Relaxed structures from a DFT study of antisite disorder in Co2Si (Pnma); long-range order parameter 0.74, where 1 is ordered and 0 random, begun with parallel moments

They can include metastable forms, forms that only their symmetry keeps from distorting, and reference structures, such as a clean host or a free molecule. Many lattices were held, and may come from another functional. Learned potentials proposed many of the starting structures, and made any amorphous part.

A periodic cell (128 Co and 64 Si atoms, net moment 66.6 μB), relaxed in PBEsol with the lattice free:
192
Lattice="-9.6917 -3.6169 -7.2072 -9.5859 3.6266 7.0579 -0.0603 10.9122 -7.1566" pbc="T T T"
Co -11.845 8.275 -12.271
Co -10.404 6.452 -11.414
Si -8.17 6.458 -11.343
Co -9.006 8.382 -10.385
Co -8.867 4.569 -10.337
Co -13.623 8.149 -10.287
Si -11.104 4.635 -10.2
Si -11.246 8.111 -10.059
Si -6.312 8.251 -9.977
Co -7.538 6.404 -9.161
Co -10.207 2.775 -8.96
Co -7.76 2.799 -8.958
Si -2.918 9.949 -9
Co -14.844 9.991 -9.011
Co -10.102 6.409 -8.887
Co -5.143 6.421 -8.807
Si -12.495 6.505 -8.786
Co -5.247 10.082 -8.785
Si -8.921 0.987 -8.034
Si -8.914 4.581 -8.015
Si -8.763 8.104 -7.975
Co -11.567 4.585 -7.882
Co -13.645 8.318 -7.89
Co -4.049 8.267 -7.913
Si -13.867 4.536 -7.809
Co -11.322 0.916 -7.682
Co -6.475 4.562 -7.673
Co -6.517 8.197 -7.659
Co -16.119 8.257 -7.686
Co -11.183 8.366 -7.671
Co -8.151 -0.87 -6.839
Co -12.976 2.699 -6.8
Co -3.273 6.405 -6.776
Si -17.535 9.931 -6.8
Co -8.141 9.988 -6.752
Si -10.574 -0.947 -6.675
Co -8.1 6.314 -6.723
Co -12.796 10.092 -6.734
Co -5.392 2.632 -6.604
Si -7.693 2.746 -6.607
Co -13.004 6.354 -6.618
Si -3.266 9.908 -6.575
Si -10.701 2.773 -6.529
Si -10.633 6.316 -6.538
Si -15.468 6.393 -6.54
Si -5.771 6.412 -6.454
Si -0.806 9.943 -6.519
Si -15.109 10.015 -6.534
Si -5.925 9.957 -6.378
Si -10.575 10.083 -6.313
Co -9.388 -2.751 -5.799
Co -14.264 0.905 -5.655
Co -9.363 1.015 -5.705
Co -9.314 4.377 -5.698
Co -4.574 4.594 -5.654
Co -19.051 8.206 -5.726
Co -9.462 8.154 -5.681
Co -14.294 4.5 -5.599
Co -14.249 8.203 -5.622
Co -4.63 8.211 -5.552
Co -4.569 11.666 -5.647
Co -6.773 0.987 -5.346
Co -11.818 4.533 -5.325
Co -16.691 4.589 -5.27
Co -11.858 8.171 -5.257
Co -16.688 8.265 -5.25
Co -16.663 11.793 -5.287
Co -11.81 0.826 -5.16
Co -6.924 4.544 -5.249
Co -7.054 8.162 -5.159
Co -2.214 8.284 -5.153
Co -7.006 11.767 -5.179
Co -11.834 11.896 -5.236
Si -7.932 -0.795 -4.488
Si -17.756 6.414 -4.468
Si -3.367 6.397 -4.513
Si -13.159 -0.932 -4.422
Si -12.971 2.761 -4.424
Si -8.096 6.296 -4.376
Si -12.981 10.023 -4.429
Si -8.207 9.957 -4.392
Co -8.023 2.691 -4.274
Co -15.164 6.392 -4.285
Si -10.388 -0.841 -4.248
Co -5.538 2.728 -4.229
Co -10.405 2.754 -4.188
Si -12.795 6.345 -4.238
Co -10.37 6.314 -4.238
Co -0.773 6.367 -4.177
Si -3.349 9.991 -4.199
Co -5.605 -0.862 -4.097
Co -15.318 2.742 -4.141
Si -3.309 2.756 -4.095
Co -5.637 6.35 -4.057
Co -10.488 9.943 -4.07
Co -15.296 10.041 -4.148
Co -5.657 9.98 -4.028
Co -13.692 0.928 -3.275
Co -18.486 4.622 -3.31
Co -9.056 0.817 -3.198
Co -8.929 4.529 -3.173
Co -13.73 4.556 -3.225
Co -8.888 8.123 -3.193
Co -13.678 8.193 -3.249
Co -8.786 11.819 -3.183
Co -13.594 11.884 -3.247
Co -3.94 4.674 -3.118
Co -4.002 0.844 -3.036
Si -16.042 4.655 -3.035
Co -3.805 8.137 -3.002
Si -16.003 8.181 -2.987
Si -11.051 11.8 -2.978
Co -16.05 0.9 -2.911
Si -6.408 0.981 -2.932
Si -11.344 1.096 -2.894
Co -6.434 4.473 -2.917
Si -1.478 4.516 -2.869
Co -11.299 4.585 -2.922
Co -11.231 8.076 -2.918
Si -6.231 8.155 -2.827
Si -6.312 11.779 -2.8
Co -17.164 2.801 -2.214
Co -12.248 -0.92 -2.12
Co -12.333 10.073 -2.108
Co -7.571 -0.834 -2.038
Co -12.505 2.778 -1.969
Co -7.511 6.359 -2.04
Co -7.515 9.991 -2.023
Co -7.622 2.653 -1.905
Co -2.678 2.724 -1.929
Co -14.923 6.419 -1.91
Co -14.848 2.653 -1.751
Co -10.053 2.814 -1.788
Co -5.18 2.782 -1.809
Co -10.028 6.304 -1.802
Si -2.8 6.347 -1.848
Co -12.503 6.358 -1.839
Co -10.122 13.627 -1.828
Si -9.949 -0.803 -1.694
Co -9.909 9.916 -1.73
Co -0.254 2.742 -1.631
Co -5.091 6.295 -1.594
Co -5.08 9.973 -1.588
Si -13.642 0.795 -0.998
Si -18.334 0.939 -1.041
Si -13.832 4.61 -0.94
Si -13.669 8.223 -0.943
Co -8.837 0.943 -0.784
Si -4.093 1.073 -0.764
Si -8.725 4.543 -0.849
Si -8.815 8.103 -0.823
Co -8.825 11.819 -0.836
Si -4.003 4.411 -0.721
Co -16.188 4.537 -0.744
Co -11.314 0.922 -0.579
Co -11.292 8.208 -0.59
Co -11.276 11.777 -0.573
Co -16.047 0.826 -0.52
Co -6.461 0.907 -0.489
Co -6.411 4.482 -0.493
Co -6.499 8.158 -0.522
Co -1.83 0.729 -0.389
Co -11.51 4.428 -0.419
Si -12.716 2.586 0.31
Co -7.977 6.345 0.394
Co -8.065 9.984 0.37
Si -10.212 2.605 0.535
Co -7.895 2.689 0.494
Co -3.157 2.692 0.53
Si -12.653 6.49 0.462
Si -15.482 2.779 0.603
Co -10.396 6.392 0.559
Si -10.547 10.011 0.614
Si -5.642 2.682 0.727
Si -5.75 6.34 0.732
Co -14.162 1.072 1.352
Co -13.6 4.489 1.421
Co -9.266 4.502 1.398
Co -9.382 8.192 1.497
Co -9.316 0.883 1.621
Co -6.95 4.541 1.95
Si -11.405 4.604 1.865
Co -11.775 8.125 1.925
Si -8.15 6.357 2.703
Si -12.882 2.745 2.757
Si -8.087 2.733 2.809
Co -10.441 2.818 2.912
Co -10.452 6.308 3.006
Co -5.681 2.673 3.051
Co -8.801 4.545 3.917
Si -11.03 4.583 4.396
Co -7.546 2.689 5.194

A periodic cell (128 Co and 64 Si atoms, net moment 68.9 μB), relaxed in PBEsol with the lattice free:
192
Lattice="4.8251 -10.945 -0.0005 9.6323 7.2885 0.0362 0.0391 0.0181 14.2345" pbc="T T T"
Co 11.275 -4.614 0.418
Co 6.445 2.768 0.412
Co 6.567 -8.201 0.526
Co 6.455 -4.557 0.534
Co 6.46 -0.927 0.493
Co 11.27 -0.941 0.465
Co 11.277 2.745 0.516
Co 1.782 -0.829 0.606
Co 8.823 -0.923 0.724
Si 4.064 2.831 0.724
Co 8.837 2.773 0.692
Si 3.903 -8.232 0.765
Si 8.8 -4.651 0.791
Si 4.13 -0.953 0.835
Si 8.802 6.326 0.811
Si 3.964 -4.562 0.861
Co 5.133 -10.014 1.576
Co 5.052 -6.427 1.634
Co 9.944 -2.802 1.554
Co 9.943 0.918 1.622
Co 5.188 -2.748 1.735
Co 5.142 0.968 1.721
Co 9.99 4.577 1.668
Co 2.787 -2.726 1.84
Si 2.74 0.933 1.805
Co 7.604 0.879 1.804
Co 7.619 4.538 1.818
Co 10.008 -6.449 1.866
Co 7.596 -2.746 1.947
Co 7.472 -6.357 1.97
Co 12.317 -2.747 1.975
Co 12.294 0.909 2.048
Si 11.195 -4.576 2.733
Si 6.509 2.719 2.693
Si 6.17 -8.163 2.843
Si 6.488 -0.967 2.831
Si 11.173 -0.927 2.816
Si 11.182 2.74 2.833
Si 6.347 -4.522 2.873
Si 1.428 -0.947 2.868
Co 8.912 -0.918 3.024
Co 3.933 -8.226 3.135
Co 4.026 -4.551 3.138
Co 8.861 -4.63 3.139
Co 3.742 2.615 3.078
Co 8.841 2.728 3.057
Co 8.756 6.364 3.143
Co 3.913 -0.744 3.152
Co 5.484 -10.079 4.03
Co 10.412 -2.77 3.985
Co 10.373 0.907 4.029
Co 10.415 4.525 4.012
Co 5.496 -6.324 4.064
Si 3.268 -2.697 4.089
Co 5.556 -2.688 4.133
Si 5.462 0.92 4.102
Si 7.841 -6.377 4.223
Si 10.268 -6.432 4.205
Co 7.957 0.856 4.19
Co 8.063 -2.699 4.278
Si 8.192 4.501 4.31
Co 3.191 -6.349 4.373
Si 12.843 -2.79 4.363
Si 3.008 0.851 4.49
Co 11.712 -4.72 5.048
Co 6.793 2.781 5.02
Co 6.848 -8.21 5.091
Co 2.108 -4.451 5.148
Co 6.883 -4.47 5.218
Co 6.822 -0.924 5.242
Co 11.726 -0.946 5.186
Co 2.08 -1.087 5.25
Co 9.275 -0.886 5.388
Co 4.415 2.58 5.446
Co 4.46 -8.074 5.542
Co 9.342 -4.483 5.492
Co 9.267 2.574 5.525
Co 4.467 -4.512 5.598
Co 4.483 -0.844 5.626
Co 9.302 6.377 5.648
Si 10.213 4.465 6.247
Si 5.594 -9.899 6.267
Si 5.607 -6.326 6.423
Si 10.518 -2.689 6.366
Si 10.553 0.882 6.393
Co 10.29 -6.497 6.488
Co 7.884 -6.413 6.491
Si 3.183 -2.777 6.537
Co 5.656 -2.705 6.504
Co 7.838 0.883 6.54
Co 8.031 -2.7 6.613
Si 5.544 0.986 6.631
Co 7.847 4.489 6.595
Co 12.837 -2.68 6.69
Co 3.056 0.84 6.75
Co 3.195 -6.307 6.75
Co 6.427 -8.167 7.543
Co 6.48 -4.574 7.619
Co 11.147 -4.608 7.575
Co 11.34 -0.896 7.639
Si 1.705 -0.784 7.565
Co 11.107 2.901 7.573
Si 8.793 -4.635 7.713
Co 6.52 -0.862 7.668
Co 6.486 2.731 7.701
Co 8.926 -0.74 7.765
Si 8.698 2.622 7.828
Co 3.987 2.738 7.788
Si 3.997 -8.186 7.947
Si 8.553 6.373 7.862
Si 4.215 -0.9 7.965
Si 3.955 -4.571 8.079
Co 5.137 -10.171 8.567
Co 9.895 -2.755 8.632
Si 10.048 -6.508 8.812
Si 7.644 -2.586 8.834
Co 2.673 -2.485 8.777
Co 10.025 0.986 8.801
Co 5.247 -6.373 8.857
Co 7.727 -6.352 8.923
Co 5.303 -2.763 8.925
Co 5.132 0.941 8.875
Co 12.336 -2.693 9.126
Co 7.587 0.833 9.069
Co 2.716 0.959 9.136
Si 9.98 4.391 9.058
Co 7.598 4.575 9.074
Co 12.385 0.891 9.158
Si 6.456 -8.183 9.827
Si 6.47 -4.542 9.935
Si 11.212 -4.48 9.922
Si 11.064 -0.915 9.922
Si 6.458 2.617 10.023
Co 11.369 2.753 9.999
Si 6.301 -0.883 10.08
Si 1.615 -0.787 10.101
Co 8.811 -4.451 10.188
Co 8.751 -1.018 10.226
Co 8.914 2.672 10.236
Co 4.078 2.757 10.232
Co 8.923 6.42 10.218
Co 4.087 -8.08 10.285
Co 4.009 -0.87 10.311
Co 4.17 -4.654 10.375
Co 10.634 -6.364 11.035
Co 10.524 -2.725 11.137
Co 5.666 -9.9 11.167
Si 5.537 -6.397 11.248
Si 3.289 -2.749 11.19
Co 10.473 0.907 11.179
Co 10.502 4.617 11.217
Co 5.59 -2.768 11.303
Co 5.62 0.905 11.275
Si 12.989 -2.638 11.359
Si 8.18 0.847 11.413
Si 8.173 4.502 11.363
Si 3.121 -6.306 11.504
Si 8.411 -6.333 11.454
Si 3.352 0.973 11.505
Si 8.244 -2.768 11.583
Co 7.06 -8.033 12.147
Co 7.007 -4.675 12.179
Co 11.967 -4.532 12.173
Co 7.076 2.692 12.234
Co 2.222 -4.394 12.316
Co 7.064 -0.952 12.285
Co 2.208 -0.857 12.325
Co 11.902 -0.919 12.297
Si 9.459 6.399 12.492
Co 9.461 2.714 12.625
Co 4.705 -8.091 12.73
Co 9.512 -4.558 12.657
Co 9.5 -0.92 12.651
Co 4.669 2.759 12.679
Co 4.621 -1.044 12.823
Co 4.636 -4.475 12.861
Si 10.582 -6.365 13.44
Si 5.943 -9.931 13.488
Si 10.733 -2.738 13.466
Si 5.828 0.898 13.54
Si 10.607 0.927 13.546
Si 5.962 -2.752 13.553
Co 10.347 4.627 13.601
Si 5.801 -6.35 13.694
Co 13.127 -2.83 13.747
Si 2.965 -2.65 13.705
Co 8.128 0.919 13.724
Co 7.99 4.567 13.674
Co 8.101 -6.356 13.761
Co 3.284 -6.347 13.835
Co 8.204 -2.786 13.827
Co 3.416 0.914 13.856

A periodic cell (128 Co and 64 Si atoms, net moment 75.7 μB), relaxed in PBEsol with the lattice free:
192
Lattice="-9.6434 -7.3359 -0.0963 -9.6036 7.2835 -0.1109 -0.1508 0.0143 -14.2557" pbc="T T T"
Co -13.083 -4.572 -13.987
Co -12.986 -0.945 -13.976
Co -12.962 2.721 -14.002
Co -17.709 -0.926 -13.851
Co -3.353 -0.905 -13.894
Co -8.166 2.675 -13.852
Co -8.136 -0.918 -13.807
Si -8.102 -4.573 -13.659
Si -15.265 2.737 -13.669
Co -10.658 -0.967 -13.632
Si -15.466 -0.906 -13.628
Si -5.866 -0.932 -13.592
Si -10.702 2.74 -13.613
Si -10.906 -4.602 -13.507
Co -5.869 2.73 -13.546
Si -10.696 6.426 -13.507
Co -9.545 -6.311 -12.873
Co -9.54 -2.896 -12.832
Co -14.374 -2.731 -12.827
Co -4.707 -2.718 -12.765
Co -14.322 0.892 -12.813
Co -9.53 4.583 -12.792
Co -9.55 0.883 -12.742
Co -4.721 0.878 -12.744
Co -11.962 -2.728 -12.453
Co -11.935 0.816 -12.493
Co -11.936 4.581 -12.532
Co -7.166 -2.837 -12.375
Co -7.116 0.922 -12.379
Co -16.781 0.979 -12.37
Co -2.329 0.931 -12.316
Co -7.129 4.514 -12.328
Co -13.04 2.713 -11.67
Si -13.15 -4.593 -11.645
Si -17.891 -0.945 -11.593
Si -13.142 -0.939 -11.61
Si -8.331 -0.944 -11.546
Si -3.454 -0.886 -11.526
Si -8.27 2.712 -11.515
Co -10.594 -4.597 -11.265
Co -15.444 -0.906 -11.288
Co -10.659 -0.931 -11.261
Co -5.778 -0.913 -11.266
Co -15.313 2.7 -11.329
Co -10.567 2.719 -11.313
Co -10.559 6.394 -11.258
Si -8.222 -4.566 -11.214
Co -5.79 2.727 -11.246
Co -9.014 -6.43 -10.383
Co -13.805 -2.766 -10.391
Co -4.175 -2.722 -10.401
Co -13.814 0.901 -10.4
Co -9.081 -2.734 -10.32
Co -9.001 0.904 -10.343
Co -4.16 0.912 -10.289
Co -8.96 4.549 -10.336
Si -11.3 4.551 -10.3
Si -11.404 -2.828 -10.152
Si -6.509 -2.742 -10.206
Si -11.394 0.994 -10.185
Si -6.476 4.554 -10.063
Co -6.494 0.88 -10.034
Co -1.677 0.903 -9.961
Co -16.152 0.974 -10.027
Co -17.221 -0.988 -9.272
Co -12.379 -0.932 -9.316
Co -12.386 2.816 -9.301
Co -12.51 -4.62 -9.205
Co -7.724 -0.984 -9.173
Co -2.831 -0.968 -9.15
Co -7.661 2.714 -9.165
Si -10.108 -0.821 -9.04
Co -7.674 -4.343 -8.918
Co -14.804 -0.832 -8.933
Co -5.263 2.689 -8.91
Co -10.115 -4.684 -8.849
Co -5.295 -0.96 -8.764
Co -14.83 2.738 -8.844
Co -10.028 2.898 -8.686
Co -10.063 6.209 -8.668
Si -8.871 -6.48 -8.196
Si -4.084 -2.73 -8.147
Si -13.567 0.932 -8.062
Si -13.62 -2.777 -8.032
Si -9.024 -2.725 -7.99
Co -8.913 0.851 -7.994
Co -4.151 0.93 -7.875
Si -8.637 4.574 -7.933
Co -11.259 -2.676 -7.762
Si -6.594 -2.63 -7.772
Co -11.292 0.882 -7.771
Co -6.672 0.889 -7.754
Co -1.836 0.878 -7.705
Co -16.258 1.04 -7.659
Si -11.391 4.49 -7.747
Co -6.37 4.599 -7.729
Co -12.877 -0.925 -6.871
Co -12.858 -4.583 -6.77
Co -17.863 -0.801 -6.812
Co -8.085 2.662 -6.763
Co -12.905 2.843 -6.845
Co -3.351 -1.057 -6.704
Co -7.998 -0.994 -6.704
Si -15.45 -0.832 -6.728
Si -7.993 -4.587 -6.611
Co -5.6 2.567 -6.581
Si -10.641 -4.569 -6.549
Si -15.156 2.627 -6.534
Si -10.581 -0.945 -6.398
Si -5.714 -0.697 -6.413
Si -10.443 2.622 -6.392
Si -10.562 6.344 -6.42
Co -9.287 -2.874 -5.66
Co -14.342 -2.606 -5.747
Co -14.227 0.785 -5.725
Co -9.324 0.775 -5.561
Si -6.885 4.261 -5.569
Co -6.692 -2.868 -5.523
Co -4.461 0.931 -5.456
Si -4.423 -2.716 -5.408
Co -11.686 4.53 -5.374
Co -9.113 4.546 -5.402
Si -9.33 -6.423 -5.333
Co -11.81 -2.827 -5.293
Co -11.779 0.906 -5.31
Co -1.998 0.918 -5.308
Co -6.943 0.947 -5.229
Co -16.647 0.783 -5.107
Si -13.109 -4.554 -4.479
Si -12.713 -0.941 -4.517
Si -12.846 2.63 -4.406
Si -17.731 -1.112 -4.34
Co -7.965 -1.09 -4.348
Si -3.198 -0.834 -4.311
Si -15.095 -0.86 -4.152
Co -15.154 2.64 -4.219
Si -8.18 2.694 -4.248
Co -10.382 -4.589 -4.135
Si -7.91 -4.394 -4.06
Co -10.36 -0.958 -4.109
Co -5.52 -0.943 -4.104
Co -10.427 2.7 -4.092
Co -5.772 2.821 -4.061
Co -10.424 6.338 -4.103
Co -13.688 -2.667 -3.331
Co -13.652 0.809 -3.294
Co -3.994 -2.769 -3.192
Co -8.771 0.818 -3.171
Co -8.813 -6.399 -3.134
Co -4.053 0.927 -3.102
Si -11.274 -2.723 -3.041
Co -8.991 -2.749 -3.028
Si -1.657 0.937 -3.012
Si -11.272 4.47 -3.034
Co -6.446 -2.79 -2.922
Si -11.066 0.866 -2.926
Si -6.333 0.856 -2.904
Co -9.03 4.534 -2.912
Si -15.993 1.033 -2.773
Si -6.286 4.516 -2.655
Co -12.278 -4.592 -2.217
Co -17.165 -0.981 -2.1
Co -12.276 -0.929 -2.131
Co -2.605 -0.892 -2.059
Co -12.228 2.67 -2.129
Co -7.455 -0.937 -1.988
Co -7.441 2.69 -2.024
Si -10.014 -4.617 -1.855
Si -9.927 6.397 -1.872
Co -14.715 -0.918 -1.753
Co -14.671 2.737 -1.772
Co -7.744 -4.557 -1.667
Co -5.051 -0.986 -1.655
Co -9.891 -0.884 -1.665
Co -9.818 2.626 -1.597
Co -5.036 2.726 -1.627
Si -13.5 -2.77 -0.97
Si -13.504 0.88 -0.959
Si -8.651 -6.49 -0.761
Si -3.795 -2.746 -0.843
Si -8.715 -2.629 -0.77
Si -8.701 0.839 -0.78
Si -3.852 0.907 -0.797
Co -11.124 -2.875 -0.67
Si -8.582 4.512 -0.697
Co -11.001 4.644 -0.69
Co -11.242 0.876 -0.583
Co -1.396 0.897 -0.578
Co -6.369 -2.783 -0.525
Co -15.98 0.924 -0.507
Co -6.382 0.87 -0.534
Co -6.342 4.6 -0.434
